{"compound": "gadolinium scandium oxide (GdSc₃O₆)", "space_group": "Ia3̄", "method": "r2SCAN", "calculated bandgap [eV]": 3.86}